Compound	Symmetry	Case	Method	Remark	Result
p(2×2) asymmetric-dimer reconstruction of clean Si(100)	-	O atom (in CHO2; bonded to C, and to Si of the surface) of reacted HCOOH (split into CHO2 (on Si) and H (on Si)), at a coverage of 0.85/nm²	HSE06 ΔSCF on r2SCAN+rVV10 geometries	not checked against measurements; other products may be lower	O 1s BE shift (reference: O attached to C in HCOOH vapor) -1.22 eV
amorphous indium gallium oxide with an atomic In:Ga ratio of 2:1	-	O atom (neighbours Ga at 1.91 Å (which has 4 O), In at 2.11 Å (5 O), In at 2.17 Å (6 O), Ga at 2.19 Å (5 O)), melt-quench model no. 1, without defects	r2SCAN ΔSCF	not checked against measurements; a learned potential made the glass	O 1s core-level binding energy shift relative to the O average in the defect-free film 0.20 eV
a-In–Ga–Zn–O with cation ratio In:Ga:Zn = 1:4:1	-	O atom (neighbours Ga at 1.85 Å (which has 4 O), Zn at 1.89 Å (4 O), In at 2.05 Å (5 O); 3.82 Å from the defect) at an O vacancy (charge +2; the missing O was bonded to 1 In and 2 Ga; nearest metals Ga at 1.7 Å, Ga at 2.1 Å, In at 2.8 Å, Zn at 3.0 Å and Ga at 3.4 Å)	r2SCAN ΔSCF	not checked against measurements; a learned potential made the glass; without the cell's charged background, about 0.2 eV higher per unit of positive charge	O 1s core-level binding energy shift relative to the O average in the defect-free film -0.64 eV
zircon-type hafnium silicate	-	Hf-site Sb, charge +1, atom: O with 1 Si at 1.66 Å, 1 Sb at 2.05 Å and 1 Hf at 2.31 Å, 2.0 Å from the defect	r2SCAN ΔSCF	such values missed their lab check	change in oxygen 1s binding energy from its perfect-crystal value 0.82 eV; initial-state O 1s binding-energy shift with respect to the pristine crystal 1.06 eV; core-hole screening component of the oxygen 1s XPS chemical shift vs. the defect-free crystal -0.24 eV
amorphous indium zinc oxide with an atomic In:Zn ratio of 5:1	-	O atom (neighbours Zn at 1.99 Å (which has 4 O), In at 2.04 Å (4 O), In at 2.19 Å (6 O), In at 2.35 Å (6 O); 3.23 Å from the defect) at an O vacancy holding one H (charge +1; as H on metal; the missing O was bonded to 3 In and 1 Zn; nearest metals In at 2.0 Å, Zn at 2.5 Å, In at 2.6 Å, In at 2.8 Å and In at 3.0 Å)	HSE06 ΔSCF on r2SCAN geometries	not checked against measurements; a learned potential made the glass; without the cell's charged background, about 0.2 eV higher per unit of positive charge	O 1s core-level binding energy shift relative to the O average in the defect-free film 0.73 eV
InGaZnO4 with an amorphous structure	-	O atom (neighbours Ga at 1.80 Å (which has 4 O), Zn at 1.91 Å (4 O), In at 2.18 Å (5 O)), melt-quench model no. 1, without defects	r2SCAN ΔSCF	not checked against measurements; a learned potential made the glass	O 1s core-level binding energy shift relative to the O average in the defect-free film 0.13 eV
amorphous Ga2O3	-	O atom (of a hydroxyl; neighbours Ga at 1.90 Å (which has 4 O), Ga at 2.15 Å (5 O); H at 0.970 Å; 0.97 Å from the defect) at interstitial H (charge +1; as a hydroxyl; nearest metals Ga at 2.4 Å, Ga at 2.6 Å, Ga at 2.6 Å, Ga at 3.1 Å and Ga at 3.4 Å)	HSE06 ΔSCF on r2SCAN geometries	a learned potential made the glass; includes a lasting rearrangement of the glass; without the cell's charged background, about 0.2 eV higher per unit of positive charge	O 1s core-level binding energy shift relative to the O average in the defect-free film 1.82 eV
bare TiN (100) substrate	-	O atom (bonded to H and C, and to Ti of the surface) of intact adsorbed MeOH, at a coverage of 0.86/nm²	RPBE ΔSCF on r2SCAN+rVV10 geometries	not checked against measurements	core-level O 1s binding-energy shift (relative to O bonded to H and C in gaseous MeOH, after adding the adsorbate-free surface's work function) -2.16 eV
amorphous indium gallium oxide with an atomic In:Ga ratio of 1:5	-	O atom (of those within 4 Å) whose 1s level changes most at an O vacancy holding one H (charge -1; with two electrons trapped on metals)	LAK ΔSCF on r2SCAN geometries	not checked against measurements; a learned potential made the glass; without the cell's charged background, about 0.2 eV higher per unit of positive charge; some sites include a lasting rearrangement of the glass; most sites are probably less stable than at charge +1	mean O 1s core-level binding-energy shift over 6 sites (relative to the O mean in the defect-free film) -0.46 eV; shift in O 1s core-electron binding energy (ΔCEBE) from the O average of the film without defects, minimum of 6 sites -0.94 eV; highest of 6 site-resolved oxygen 1s binding-energy shifts, with the oxygen mean in the defect-free film taken as zero 0.16 eV
a-In–Ga–Zn–O with cation ratio In:Ga:Zn = 5:1:3	-	O atom (neighbours In at 2.04 Å (which has 5 O), In at 2.04 Å (5 O), In at 2.13 Å (6 O); 2.35 Å from the defect) at an O vacancy (charge +2; the missing O was bonded to 3 In and 1 Zn; nearest metals In at 2.3 Å, In at 2.7 Å, Zn at 2.7 Å, In at 2.8 Å and In at 3.4 Å)	HSE06 ΔSCF on r2SCAN geometries	not checked against measurements; a learned potential made the glass; includes a lasting rearrangement of the glass; without the cell's charged background, about 0.2 eV higher per unit of positive charge	O 1s core-level binding energy shift relative to the O average in the defect-free film -0.47 eV
alpha-quartz silica	P3_221, #154	S–vacancy defect pair (S_O–V_Si), charge -2, atom: O with 1 Si at 1.62 Å and 1 S at 1.71 Å, 1.4 Å from the defect	PBEsol ΔSCF on r2SCAN geometries	such values missed their lab check	change in oxygen 1s binding energy from its perfect-crystal value -2.20 eV
clean Pt(111) surface	-	O atom (in CO; bonded to C) of the adsorbed product of the step Ru(dmbd)(CO)3 → Ru(dmbd)(CO)2* + CO* (dmbd = 2,3-dimethylbutadiene), at a coverage of 0.94/nm²	PBEsol ΔSCF on r2SCAN+rVV10 geometries	not checked against measurements; the program warned about the relaxation's electronic state; the product may have lower forms	shift in oxygen 1s binding energy, after addition of the substrate's work function before adsorption, from that of oxygen bonded to carbon in Ru(dmbd)(CO)3 vapour -2.84 eV